First-principles data

Task: estimate the vdW-DF-C09 result for a neutral Cu monovacancy (6-fold site) in LaNiCu2 [R3m] (relative to the pure elements, supercell of 32 atoms) (remark: doubtful: it includes the strain energy of another functional's geometry).
Answer: defect formation energy 1.80 eV

Task: estimate the HSEsol+SOC result for the (100) surface of BiSO [I4/mmm] (7.8 Å film).
Answer: VBM depth below vacuum 5.10 eV

Task: estimate the PBEsol result for Ge incorporated on the In sublattice (site 1 of 2) in ordered In0.5Ga0.5As [I-42m] (1 out of 8) (remark: doubtful).
Answer: ΔE_sub 0.83 eV

Q: What does r2SCAN give for vanadium incorporated on the Ta sublattice (site 2 of 4) in Ta4WC2N3 [P3m1] (1 out of 16)?
A: The cell parameter a is 2.945 angstrom, the c lattice constant is 14.32 angstrom, the avg. dopant–NN distance (6 neighbors) is 2.205 angstrom and the lattice volume change on a per-atom basis is -0.868 %.

Q: What does r2SCAN give for Sc4RhPdGa2 [R-3m]?
A: The cell parameter a is 4.673 angstrom and the c lattice constant is 22.88 angstrom.

Task: estimate the GAM result for CeO [Fm-3m].
Answer: electronic density of states near the Fermi level (within about 0.2 eV) 3.598 states/eV per atom and mean carrier speed at the Fermi energy 0.728 10⁵ m/s

Q: What does PBEsol give for Mg2Y3 [P4/mmm] (remark: without LO-TO splitting)?
A: The ω_max(Γ) is 230 cm⁻¹.

Q: What does HISS give for Ba4AgZn [P4/mmm]?
A: The bulk modulus K is 14 GPa.

Task: estimate the SevenNet-0+D3(BJ) (machine-learned potential) result for ordered ZnSe0.5Te0.375S0.125 [R3m].
Answer: bulk modulus K 59 GPa

Task: estimate the HSE06 result for a (001) slab of YTiF6 [Fm-3m] (4.1-Å-thick slab).
Answer: conduction band minimum below the vacuum level 3.34 eV

Q: What does PBEsol give for ordered MnGaAl0.75In0.25 [Imm2]?
A: The crystallographic density D_x is 6.011 g/cm^3, the average nearest-neighbor distance is 2.487 angstrom, the cell parameter a is 5.296 angstrom, the unit-cell edge length b is 8.417 angstrom, the c lattice constant is 8.607 angstrom and the average distance from Al to its 10 nearest neighbors is 2.729 angstrom.

Task: estimate the r2SCAN-L result for Si incorporated on the Al sublattice (site 2 of 3) in La2PtPd3Al4 [P-4m2] (1 out of 16) (remark: doubtful: it includes the strain energy of another functional's geometry).
Answer: ΔE_sub 0.06 eV